Simulation summary

According to r²SCAN, Na2Nb3O6 (P-62m) has a mass density of 5.28 g/cm^3, an energy above the convex hull of competing phases of 29 meV/atom, a cohesion energy of 6.05 eV atom⁻¹ and a DOS at the Fermi level of 0.19 per eV per atom. At the r²SCAN level, Zr3Be2C4 (R-3m) shows an average volume per atom of 11.1 Å^3/atom. At the r²SCAN level, InTi3N (Pm-3m, #221) shows a mass density of 6.13 g/cm^3, an energy above the convex hull of competing phases of 28 meV/atom, a cohesion energy of 5.22 eV atom⁻¹ and a DOS at the Fermi level of 0.43 per eV per atom. In the lab, it shows a density of 6.15 g/cm³ (cubic, X-ray density). At the PBEsol level, NaLiMnO2 (Amm2) shows an average volume per atom of 12.0 Å^3/atom.